Computed values

r2SCAN run on SrMn2Si2 [I4/mmm] finished: volume = 19.0 Å^3/atom
r2SCAN run on RbLaCuO3 [C2/m, monoclinic] finished: volume = 16.3 Å^3/atom
r2SCAN+U run on BaMnRuO6 [P312, trigonal] finished: volume = 14.3 Å^3/atom
r2SCAN run on TaNb2Co9 [R-3m, rhombohedral] finished: volume = 11.9 Å^3/atom
r2SCAN run on CaPd3Sb2 [C2/m, monoclinic] finished: volume = 20.2 Å^3/atom
r2SCAN run on ordered Mg2In2.5Al0.5 [P4/m, tetragonal] finished: volume = 22.5 Å^3/atom
r2SCAN run on Sr2Au3In6 [P-62m, hexagonal] finished: volume = 26.0 Å^3/atom
r2SCAN run on Ca6Au2In [Immm, orthorhombic] finished: volume = 30.7 Å^3/atom
r2SCAN run on Ca2Pt4Sn3Sb [P-4m2] finished: volume = 22.6 Å^3/atom
r2SCAN run on Pd7In3 [C2/m, monoclinic] finished: volume = 16.3 Å^3/atom
r2SCAN run on CaNiRuGa2 [I-4m2, tetragonal] finished: volume = 17.5 Å^3/atom
r2SCAN run on In8Ga3 [C2/m, monoclinic] finished: volume = 25.2 Å^3/atom